DFT results

[r2SCAN meta-GGA] Mg6Ga2N (space group Fm-3m), (100) surface, ending in Mg4N over Mg2Ga2: vacuum work function = 3.41 eV
[r2SCAN with HSE06 band edges] stannite CuZn2InSe4, hydrogen at an interstitial site (H_{i}) (remark: further charges may be stable): full width at half maximum of the emission band at 300 K for hole capture at charge -1 = 0.43 eV
[r2SCAN meta-GGA] rhombohedral B6C (space group R-3m, No. 166), (10-11) slab, top layer a half-occupied layer of C, then 2 B: vacuum work function = 4.76 eV
[r2SCAN meta-GGA] In0.208La1.792O3 (space group Ia-3), random alloy: mean atomic volume = 17.8 Å³ per atom